First-principles data

A sheet of ordered GaTe0.5Se0.5 was studied in PET-OMat-S (machine-learned potential), where its ΔE_mix vs. isostructural 2D GaTe and 2D GaSe equals 10.86 meV per atom.